Calculated properties

- Bi₂Si₃O₉ in No. 176: MACE-MPA-0+D3(BJ) (machine-learned potential) volume 13.9 Å3/atom